formula, symmetry, theory, remark, result
Sr2BeSi2O7, P42/mnm, r2SCAN, -, mean atomic volume 12.6 A^3/atom
cubic Li3Sb(111)/cubic K2S(111) junction, -, r2SCAN+rVV10, -, work of separation W_sep 0.467 J/m^2; closest atomic contact across the interface 2.40 Å; dipole-induced potential shift at the interface 1.90 eV
"InGaAs (In content 87.5%)/In0.3125Al0.1875Ga0.5Sb interface, coherently strained to (110)-oriented In0.875Al0.125As", -, HSE06+SOC, -, Ec(In0.3125Al0.1875Ga0.5Sb) - Ec(In0.875Ga0.125As) 0.945 eV; Ev(In0.875Ga0.125As) - Ev(In0.3125Al0.1875Ga0.5Sb) -0.742 eV; calculated energy gap of In0.875Ga0.125As 0.337 eV; calculated energy gap of In0.3125Al0.1875Ga0.5Sb 0.539 eV
tetragonal NiF2(100)/monoclinic GdNbO4(010) junction, -, r2SCAN+rVV10, -, work of separation W_sep 1.60 J/m^2; closest atomic contact across the interface 2.02 Å; dipole-induced potential shift at the interface 1.30 eV
hexagonal LaBr3(11-20) covered by cubic BaSe(100), -, r2SCAN+rVV10 with HSE06 band edges, -, Ev(BaSe) - Ev(LaBr3) 2.97 eV; Ec(BaSe) - Ec(LaBr3) 1.23 eV
Pm-3m BaSnO3(110) on P21/c SrBiO3(010), -, r2SCAN+rVV10, -, work of separation W_sep 2.42 J/m^2; closest atomic contact across the interface 2.04 Å; dipole-induced potential shift at the interface 0.539 eV
"tetragonal Gd2BiO2(001)/cubic BaO(100) junction, coincidence cell 2", -, r2SCAN+rVV10, -, closest atomic contact across the interface 2.11 Å; dipole-induced potential shift at the interface 2.25 eV
tetragonal IrO2(101)/trigonal Ti2O(01-11) junction, -, r2SCAN+rVV10, -, work of separation W_sep 5.02 J/m^2; closest atomic contact across the interface 1.82 Å; contact potential 1.81 eV
interface between Tb and BAs(001), -, r2SCAN with HSE06 band edges, this method failed a lab check: a barrier's change between two contacts on one III–V crystal; this method failed a lab check: a barrier's change between two nitrides or other such compounds on Si or Ge; 4f levels left out, electron Schottky barrier 0.917 eV; hole Schottky barrier 0.844 eV
orthorhombic Si2N2O(110)/rhombohedral InGaZnO4(11-20) junction, -, r2SCAN+rVV10, -, work of separation W_sep 2.13 J/m^2; closest atomic contact across the interface 1.62 Å; dipole-induced potential shift at the interface 1.44 eV
Fm-3m KCl(100) on Pnma NdBO3(101), -, r2SCAN+rVV10 with HSE06 band edges, 4f levels left out, Ev(KCl) - Ev(NdBO3) -0.872 eV; Ec(KCl) - Ec(NdBO3) -0.701 eV
AlTa2Ti2C3 MAX phase, -, r2SCAN, -, mean atomic volume 12.2 A^3/atom
"cubic NdPt2(100)/cubic CdF2(110) junction, coincidence cell 2", -, r2SCAN+rVV10, this method failed a lab check: work of separation, work of separation W_sep 2.30 J/m^2
cubic KCl(110)/orthorhombic BaSiN2(010) junction, -, r2SCAN+rVV10, -, work of separation W_sep 0.410 J/m^2; closest atomic contact across the interface 2.85 Å; dipole-induced potential shift at the interface 0.741 eV
BeGeAs2, I-42d, r2SCAN, -, calculated band-gap energy 0.92 eV
1L-ZrSSe/1L-HfS2, -, HSE06 with r2SCAN's spin-orbit shift, -, calculated energy gap of HfS2 2.01 eV; calculated energy gap of ZrSSe 1.38 eV
orthorhombic MgTi2O5(001) covered by orthorhombic OsP2(010), -, r2SCAN+rVV10 with HSE06 band edges, -, Ev(OsP2) - Ev(MgTi2O5) 1.73 eV; Ec(OsP2) - Ec(MgTi2O5) -1.34 eV
"SiGe (Ge content 75%)/SiGe (Ge content 25%) interface, coherently strained to (001)-oriented Si0.5Ge0.5", -, HSE06+SOC, -, Ec(Si0.75Ge0.25) - Ec(Si0.25Ge0.75) -0.385 eV; Ev(Si0.25Ge0.75) - Ev(Si0.75Ge0.25) 0.406 eV; calculated energy gap of Si0.25Ge0.75 0.848 eV; calculated energy gap of Si0.75Ge0.25 0.869 eV
monoclinic MoTe2(001)/trigonal BaMg2Sb2(10-11) junction, -, r2SCAN+rVV10, -, closest atomic contact across the interface 2.99 Å; dipole-induced potential shift at the interface 0.701 eV
Ga3Y, "P6_3/mmc, hexagonal", r2SCAN, -, energy liberated by reaction with solid Al 0.00 eV per Al atom; first-step mass gain due to Al uptake 0.0 %
hexagonal MoP(10-11)/rhombohedral Al2O3(0001) Schottky contact, -, r2SCAN+rVV10 with HSE06 band edges, this method failed a lab check: a barrier's change between two metals on one substrate, electron Schottky barrier 4.67 eV; hole Schottky barrier 3.53 eV
In3CdGeN5, "P2_1, monoclinic", r2SCAN, -, shear modulus μ 62 GPa; Young's modulus 164 GPa
In0.5Al0.3125Ga0.1875As/In0.25Ga0.75As0.25Sb0.75 on InP(001), -, HSE06+SOC, -, Ec(In0.25Ga0.75As0.25Sb0.75) - Ec(In0.5Al0.3125Ga0.1875As) 0.203 eV; Ev(In0.5Al0.3125Ga0.1875As) - Ev(In0.25Ga0.75As0.25Sb0.75) -0.914 eV; calculated energy gap of In0.5Al0.3125Ga0.1875As 1.11 eV; calculated energy gap of In0.25Ga0.75As0.25Sb0.75 0.403 eV
tetragonal SeO2(100) covered by tetragonal TeO2(101), -, r2SCAN+rVV10 with HSE06 band edges, -, Ev(TeO2) - Ev(SeO2) 2.31 eV; Ec(TeO2) - Ec(SeO2) 1.42 eV